According to RPBE//r²SCAN+rVV10, the reaction AlMe3 → AlMe2* + Me* (AlMe3 = trimethylaluminium) on clean cobalt (0001) surface (surface cell area 0.84 nm²) (remark: not checked against measurements) has a reaction energy (from the separated reactants to the adsorbed products) of -0.38 eV.
At the ωB97M-V//r²SCAN+rVV10 level, the reaction [C4H8O]* + Ru(dmbd)(CO)3 → [C4H8O]Ru(dmbd)(CO)2* + CO (Ru(dmbd)(CO)3 = tricarbonyl(2,3-dimethylbutadiene)ruthenium) at a full inhibitor layer of butanal (bound by butanal → C4H8O*; 0.9 per nm²) on a-Si3N4 with 4.3 NH2/nm² and 4.3 NH/nm² (surface cell area 1.16 nm²) (remark: not checked against measurements; a spectator ligand has slipped on or left its metal; its edge-sharing tetrahedra may be unusually reactive; one patch of a glass that a learned potential made; the slab has a lower form) shows a reaction energy (from the separated reactants to the adsorbed products) of 1.47 eV and a reaction energy (from the separated reactants to the separated products) of 1.75 eV.